At the LDA level, the Fe2CuAl3(110) surface (No. 123) (6.1 Å film) shows a magnetic moment of 0.45 Bohr magnetons per atom. According to MACE-MPA-0 (machine-learned potential), a neutral zinc antisite on the tungsten site in WRu2Zn (No. 225) (32-atom cell, from the pure elements) has an E_form of 0.00 eV.